First-principles data

At the PET-OMAD-S (machine-learned potential) level, the (11-20) face of SiGe (No. 166) (7.9 Å film, hydrogen-capped) shows a surface formation energy with respect to the bulk and H2 molecules of 0.214 J/m^2.